{"formula": "V2Ru3Ir3", "sg": "P-6m2", "xc": "PET-MAD-S 1.6 (machine-learned potential)", "elastic constant C44 [GPa]": 108.4, "Poisson's ratio (Hill average)": 0.285, "longitudinal speed of sound in a polycrystal [km/s]": 5.338, "transverse speed of sound in a polycrystal [km/s]": 2.928, "elastic Debye temperature [K]": 406.6}
{"formula": "Ta2TiMoP4", "sg": "P3m1", "xc": "PET-MAD-S 1.6 (machine-learned potential)", "elastic constant C44 [GPa]": 159.0, "Poisson's ratio (Hill average)": 0.208, "longitudinal speed of sound in a polycrystal [km/s]": 6.058, "transverse speed of sound in a polycrystal [km/s]": 3.679, "elastic Debye temperature [K]": 488.6}
{"formula": "Sn₄Mn", "sg": "Im3̄m, No. 229", "xc": "DFT (PBEsol)", "elastic constant C44 [GPa]": 26.36, "largest spin moment on one atom [μB]": 3.122, "Poisson's ratio (Hill average)": 0.277, "longitudinal speed of sound in a polycrystal [km/s]": 3.657, "transverse speed of sound in a polycrystal [km/s]": 2.032, "elastic Debye temperature [K]": 231.9}
{"formula": "Mg₂Na₂SbAs", "sg": "P4/nmm, No. 129", "case": "2 + 2 superlattice", "xc": "HSE06 hybrid DFT", "elastic constant C44 [GPa]": 15.35, "Poisson's ratio (Hill average)": 0.254, "longitudinal speed of sound in a polycrystal [km/s]": 4.251, "transverse speed of sound in a polycrystal [km/s]": 2.441, "elastic Debye temperature [K]": 275.8}
{"formula": "InY₂RbS₄", "sg": "P6̄m2, No. 187", "xc": "PET-OMAD-S (machine-learned potential)", "elastic constant C44 [GPa]": 24.66, "Poisson's ratio (Hill average)": 0.262, "longitudinal speed of sound in a polycrystal [km/s]": 4.446, "transverse speed of sound in a polycrystal [km/s]": 2.526, "elastic Debye temperature [K]": 284.2}
{"formula": "InGaSTe", "sg": "P-3m1", "xc": "DFT-LDA", "elastic constant C44 [GPa]": 12.28, "Poisson's ratio (Hill average)": 0.275}
{"formula": "NaZnP", "sg": "P-6m2", "xc": "MACE-MPA-0+D3(BJ) (machine-learned potential)", "elastic constant C44 [GPa]": 16.87, "Poisson's ratio (Hill average)": 0.280}
{"formula": "Ca2Co3Zn", "sg": "R-3m", "xc": "MACE-MPA-0 (machine-learned potential)", "elastic constant C44 [GPa]": 30.83, "Poisson's ratio (Hill average)": 0.302, "longitudinal speed of sound in a polycrystal [km/s]": 4.803, "transverse speed of sound in a polycrystal [km/s]": 2.557, "elastic Debye temperature [K]": 333.9}
{"formula": "InPdPtZr", "sg": "F4̄3m, No. 216", "xc": "HSE03", "elastic constant C44 [GPa]": 64.19, "Poisson's ratio (Hill average)": 0.393}
{"formula": "Cu₄PtRuMg₂", "sg": "I4/mmm, No. 139", "xc": "SevenNet-l3i5 (machine-learned potential)", "elastic constant C44 [GPa]": 77.12, "Poisson's ratio (Hill average)": 0.329, "longitudinal speed of sound in a polycrystal [km/s]": 4.716, "transverse speed of sound in a polycrystal [km/s]": 2.379, "elastic Debye temperature [K]": 329.6}
{"formula": "AgSc4AlSe8", "sg": "P-42m", "xc": "SevenNet-l3i5 (machine-learned potential)", "elastic constant C44 [GPa]": 4.87, "Poisson's ratio (Hill average)": 0.271, "longitudinal speed of sound in a polycrystal [km/s]": 2.408, "transverse speed of sound in a polycrystal [km/s]": 1.350, "elastic Debye temperature [K]": 142.9}
{"formula": "RbKS", "sg": "P4₂/mmc, No. 131", "xc": "PET-OMAD-S (machine-learned potential)", "elastic constant C44 [GPa]": 7.08, "Poisson's ratio (Hill average)": 0.306, "longitudinal speed of sound in a polycrystal [km/s]": 3.527, "transverse speed of sound in a polycrystal [km/s]": 1.865, "elastic Debye temperature [K]": 188.9}
{"formula": "Pb₂In₂KCs", "sg": "P4mm, No. 99", "xc": "MACE-MPA-0 (machine-learned potential)", "elastic constant C44 [GPa]": 6.22, "Poisson's ratio (Hill average)": 0.288, "longitudinal speed of sound in a polycrystal [km/s]": 2.015, "transverse speed of sound in a polycrystal [km/s]": 1.100, "elastic Debye temperature [K]": 107.4}
{"formula": "Al₃PtIr₂Ti₃", "sg": "P6̄2m, No. 189", "xc": "SevenNet-l3i5 (machine-learned potential)", "elastic constant C44 [GPa]": 43.67, "Poisson's ratio (Hill average)": 0.380, "longitudinal speed of sound in a polycrystal [km/s]": 4.820, "transverse speed of sound in a polycrystal [km/s]": 2.121, "elastic Debye temperature [K]": 287.2}
{"formula": "Hg₂Mg₃SSe₄", "sg": "R3m, No. 160", "xc": "PET-OMAD-S (machine-learned potential)", "elastic constant C44 [GPa]": 11.94, "Poisson's ratio (Hill average)": 0.373, "longitudinal speed of sound in a polycrystal [km/s]": 3.594, "transverse speed of sound in a polycrystal [km/s]": 1.618, "elastic Debye temperature [K]": 182.3}
{"formula": "ZnBaS₂", "sg": "R3̄m, No. 166", "xc": "PET-OMat-S (machine-learned potential)", "elastic constant C44 [GPa]": 2.09, "Poisson's ratio (Hill average)": 0.407}
{"formula": "CuAuZr", "sg": "P6̄m2, No. 187", "xc": "MACE-MPA-0 (machine-learned potential)", "elastic constant C44 [GPa]": 32.78, "Poisson's ratio (Hill average)": 0.349, "longitudinal speed of sound in a polycrystal [km/s]": 4.177, "transverse speed of sound in a polycrystal [km/s]": 2.010, "elastic Debye temperature [K]": 259.8}
{"formula": "Sn2Si2Ge", "sg": "R3m", "xc": "PET-OMat-S (machine-learned potential)", "elastic constant C44 [GPa]": 30.31, "highest zone-centre vibration of the computed cell [cm⁻¹]": 378.5, "energy of mixing from Sn2Si3 and Sn2Ge3 in the R3m structure [meV/atom]": 15.31, "Poisson's ratio (Hill average)": 0.240, "Vickers hardness (empirical estimate) [GPa]": 5.060, "longitudinal speed of sound in a polycrystal [km/s]": 4.669}
{"formula": "ScSbSe", "sg": "P4/nmm, No. 129", "xc": "MACE-MPA-0 (machine-learned potential)", "elastic constant C44 [GPa]": 22.58, "Poisson's ratio (Hill average)": 0.251, "longitudinal speed of sound in a polycrystal [km/s]": 4.236, "transverse speed of sound in a polycrystal [km/s]": 2.441, "elastic Debye temperature [K]": 279.0}
{"formula": "MnFe₇", "sg": "Im3̄m, No. 229", "xc": "DFT (PBEsol)", "elastic constant C44 [GPa]": 148.3, "largest spin moment on one atom [μB]": 2.119, "Poisson's ratio (Hill average)": 0.308, "longitudinal speed of sound in a polycrystal [km/s]": 6.659, "transverse speed of sound in a polycrystal [km/s]": 3.511, "elastic Debye temperature [K]": 528.9}
{"formula": "Pt₃Ba", "sg": "R3̄m, No. 166", "xc": "MACE-MPA-0 (machine-learned potential)", "elastic constant C44 [GPa]": 5.41, "Poisson's ratio (Hill average)": 0.333}
{"formula": "CdMgTe₂", "sg": "I4̄2d, No. 122", "xc": "PET-OMAD-S (machine-learned potential)", "elastic constant C44 [GPa]": 15.96, "Poisson's ratio (Hill average)": 0.367, "longitudinal speed of sound in a polycrystal [km/s]": 3.296, "transverse speed of sound in a polycrystal [km/s]": 1.510, "elastic Debye temperature [K]": 156.7}
{"formula": "SnIrZrLi", "sg": "F4̄3m, No. 216", "xc": "AM05", "elastic constant C44 [GPa]": 106.2, "Poisson's ratio (Hill average)": 0.276, "longitudinal speed of sound in a polycrystal [km/s]": 5.022, "transverse speed of sound in a polycrystal [km/s]": 2.795, "elastic Debye temperature [K]": 364.1}
{"formula": "RhRuZrMg", "sg": "F4̄3m, No. 216", "xc": "HSE06 hybrid DFT", "elastic constant C44 [GPa]": 72.54, "Poisson's ratio (Hill average)": 0.296, "longitudinal speed of sound in a polycrystal [km/s]": 5.697, "transverse speed of sound in a polycrystal [km/s]": 3.065, "elastic Debye temperature [K]": 405.0}
{"formula": "Cd2Hg2ZnSe5", "sg": "R3m", "xc": "DFT (PBEsol)", "elastic constant C44 [GPa]": 14.33, "Poisson's ratio (Hill average)": 0.363, "longitudinal speed of sound in a polycrystal [km/s]": 3.361, "transverse speed of sound in a polycrystal [km/s]": 1.560, "elastic Debye temperature [K]": 173.9}
{"formula": "VW₃C₂N₂", "sg": "R3̄m, No. 166", "xc": "PET-OMat-S (machine-learned potential)", "elastic constant C44 [GPa]": 155.0, "Poisson's ratio (Hill average)": 0.329, "longitudinal speed of sound in a polycrystal [km/s]": 5.915, "transverse speed of sound in a polycrystal [km/s]": 2.988, "elastic Debye temperature [K]": 461.4}
{"formula": "CsClF", "sg": "I4/mmm, No. 139", "xc": "PET-MAD-S 1.6 (machine-learned potential)", "elastic constant C44 [GPa]": 6.45, "Poisson's ratio (Hill average)": 0.318, "longitudinal speed of sound in a polycrystal [km/s]": 3.034, "transverse speed of sound in a polycrystal [km/s]": 1.569, "elastic Debye temperature [K]": 170.6}
{"formula": "RhCaN", "sg": "P4₂/mmc, No. 131", "xc": "PET-OMAD-S (machine-learned potential)", "elastic constant C44 [GPa]": 42.03, "Poisson's ratio (Hill average)": 0.290, "longitudinal speed of sound in a polycrystal [km/s]": 5.382, "transverse speed of sound in a polycrystal [km/s]": 2.927, "elastic Debye temperature [K]": 390.5}
{"formula": "In₅N₄P", "sg": "R3m, No. 160", "xc": "GFN1-xTB (tight binding)", "elastic constant C44 [GPa]": 22.49, "Poisson's ratio (Hill average)": 0.338, "Vickers hardness (empirical estimate) [GPa]": 3.841, "longitudinal speed of sound in a polycrystal [km/s]": 4.254, "transverse speed of sound in a polycrystal [km/s]": 2.103, "elastic Debye temperature [K]": 263.0}
{"formula": "Al₅CuZr", "sg": "P4/mmm, No. 123", "xc": "PET-OMAD-S (machine-learned potential)", "elastic constant C44 [GPa]": 45.30, "Poisson's ratio (Hill average)": 0.296, "longitudinal speed of sound in a polycrystal [km/s]": 6.122, "transverse speed of sound in a polycrystal [km/s]": 3.292, "elastic Debye temperature [K]": 430.7}
{"formula": "NaAlSbH", "sg": "P63mc", "xc": "PET-OMat-S (machine-learned potential)", "elastic constant C44 [GPa]": 11.99, "Poisson's ratio (Hill average)": 0.206, "longitudinal speed of sound in a polycrystal [km/s]": 4.015, "transverse speed of sound in a polycrystal [km/s]": 2.443, "elastic Debye temperature [K]": 283.3}
{"formula": "AlGa₆N₇", "sg": "I4̄m2, No. 119", "xc": "GFN1-xTB (tight binding)", "elastic constant C44 [GPa]": 69.11, "Poisson's ratio (Hill average)": 0.267, "Vickers hardness (empirical estimate) [GPa]": 8.163, "longitudinal speed of sound in a polycrystal [km/s]": 5.814, "transverse speed of sound in a polycrystal [km/s]": 3.280, "elastic Debye temperature [K]": 464.1}